- ordered KSe0.5S0.5 (space group P63mc), biaxially strained by +3% in the (0001) plane: PBEsol (remark: doubtful) εs 8.1
- ordered Hf0.5Zr0.5Mn2 (space group F-43m): r²SCAN-L DOS near EF (about ±0.2 eV) 0.987 states/eV per atom, spin polarization P close to the Fermi level 47.26 %, largest on-site spin moment 1.210 μ_B